{"formula": "La4PdGa3", "sg": "Pmm2, no. 25", "xc": "r2SCAN meta-GGA", "shortest Pd–Ga bond length [Å]": 2.66, "minimum Ga–Ga interatomic distance [Å]": 2.67, "shortest La–Pd bond length [Å]": 3.01, "shortest La–Ga bond length [Å]": 3.16}
{"formula": "Ga4GeSb2Te", "sg": "I-42m", "xc": "r2SCAN+rVV10", "shortest Ga–Ge bond length [Å]": 2.44, "shortest Ga–Sb bond length [Å]": 2.63, "shortest Ga–Te bond length [Å]": 2.74}
{"formula": "Ni2AuZn4", "sg": "I4/mmm, no. 139", "xc": "r2SCAN meta-GGA", "shortest Au–Zn bond length [Å]": 2.54, "shortest Ni–Zn bond length [Å]": 2.54}
{"formula": "Dy2Rh3Si5", "sg": "Ibam, no. 72", "xc": "r2SCAN meta-GGA", "shortest Rh–Si bond length [Å]": 2.33, "shortest Dy–Si bond length [Å]": 2.96}
{"formula": "Rb2K3LiI6", "sg": "C2/m, no. 12", "xc": "r2SCAN+rVV10", "shortest Li–I bond length [Å]": 3.18, "shortest K–I bond length [Å]": 3.42, "shortest Rb–I bond length [Å]": 3.56}
{"formula": "RbTlMnSe2", "sg": "C2/m", "xc": "r2SCAN+rVV10", "shortest Mn–Se bond length [Å]": 2.53, "shortest Tl–Se bond length [Å]": 2.91, "shortest Rb–Se bond length [Å]": 3.42}
{"formula": "Fe9Al15O32", "sg": "C2", "xc": "r2SCAN+U", "shortest Al–O bond length [Å]": 1.90, "shortest Fe–O bond length [Å]": 1.97}
{"formula": "BaGdAuS3", "sg": "Cmcm, no. 63", "xc": "r2SCAN meta-GGA", "shortest Au–S bond length [Å]": 2.47, "shortest Gd–S bond length [Å]": 2.80, "shortest Ba–S bond length [Å]": 3.12}
{"formula": "Ce3CBi", "sg": "Pm-3m", "xc": "r2SCAN meta-GGA", "shortest Ce–C bond length [Å]": 2.53, "shortest Ce–Bi bond length [Å]": 3.58}
{"formula": "Cd3InCr8S16", "sg": "R3m, no. 160", "xc": "r2SCAN meta-GGA", "shortest Cr–S bond length [Å]": 2.41, "shortest Cd–S bond length [Å]": 2.49, "shortest In–S bond length [Å]": 2.49}
{"formula": "CsNaIn2I8", "sg": "P-3, no. 147", "xc": "r2SCAN+rVV10", "shortest In–I bond length [Å]": 2.73, "shortest Na–I bond length [Å]": 3.14, "shortest Cs–I bond length [Å]": 4.29}
{"formula": "MnRh2Pt8", "sg": "C2/m, no. 12", "xc": "r2SCAN meta-GGA", "minimum Pt–Pt interatomic distance [Å]": 2.71, "shortest Rh–Pt bond length [Å]": 2.72, "shortest Mn–Pt bond length [Å]": 2.73}
{"formula": "CsFeInH6", "sg": "P312, no. 149", "xc": "r2SCAN meta-GGA", "shortest Fe–H bond length [Å]": 1.57, "shortest In–H bond length [Å]": 2.07, "shortest Cs–H bond length [Å]": 2.81}
{"formula": "Li3Y3MnS8", "sg": "R-3m, no. 166", "xc": "r2SCAN meta-GGA", "shortest Mn–S bond length [Å]": 2.43, "shortest Li–S bond length [Å]": 2.66, "shortest Y–S bond length [Å]": 2.69}
{"formula": "ZrTa5C6", "sg": "C2/m", "xc": "r2SCAN meta-GGA", "shortest Ta–C bond length [Å]": 2.21, "shortest Zr–C bond length [Å]": 2.28}
{"formula": "Ca3Ru", "sg": "Cmcm, no. 63", "xc": "r2SCAN+rVV10", "shortest Ca–Ru bond length [Å]": 2.84}
{"formula": "potassium disulfide", "sg": "P6_3/mmc, no. 194", "xc": "r2SCAN+rVV10", "minimum S–S interatomic distance [Å]": 2.15, "shortest K–S bond length [Å]": 3.10}
{"formula": "LaZr2Ni9", "sg": "R-3m, no. 166", "xc": "r2SCAN meta-GGA", "minimum Ni–Ni interatomic distance [Å]": 2.38, "shortest Zr–Ni bond length [Å]": 2.77, "shortest La–Ni bond length [Å]": 2.83}
{"formula": "Ag2Au8Ge", "sg": "P4/mmm, no. 123", "xc": "r2SCAN meta-GGA", "shortest Au–Ge bond length [Å]": 2.65, "minimum Au–Au interatomic distance [Å]": 2.90, "shortest Ag–Au bond length [Å]": 2.91}
{"formula": "Au2SbSe", "sg": "R-3m, no. 166", "xc": "r2SCAN meta-GGA", "shortest Au–Se bond length [Å]": 2.77, "shortest Au–Sb bond length [Å]": 2.81}
{"formula": "Tl3PO3S", "sg": "P63", "xc": "r2SCAN+rVV10", "shortest P–O bond length [Å]": 1.53, "shortest P–S bond length [Å]": 2.08, "shortest Tl–O bond length [Å]": 2.52}
{"formula": "NaSnVCl6", "sg": "P-31c", "xc": "r2SCAN+U+rVV10", "shortest V–Cl bond length [Å]": 2.40, "shortest Na–Cl bond length [Å]": 2.71, "shortest Sn–Cl bond length [Å]": 2.84}
{"formula": "Y12MgNi6", "sg": "Im-3, no. 204", "xc": "r2SCAN meta-GGA", "minimum Ni–Ni interatomic distance [Å]": 2.34, "shortest Y–Ni bond length [Å]": 2.67, "shortest Y–Mg bond length [Å]": 3.51}
{"formula": "calcium zirconium oxide", "sg": "Pnma, no. 62", "xc": "r2SCAN meta-GGA", "shortest Zr–O bond length [Å]": 2.04, "shortest Ca–O bond length [Å]": 2.29}